Computed values

Task: estimate the hybrid DFT (HSE06) result for Cs<sub>2</sub>InCrI<sub>3</sub>Cl<sub>3</sub> in Fmm2 (remark: doubtful: the cell and its end members may not have kept one structure).
Answer: mixing energy relative to Cs<sub>2</sub>InCrCl<sub>6</sub> and Cs<sub>2</sub>InCrI<sub>6</sub> in the Fm-3m structure 17.20 meV/atom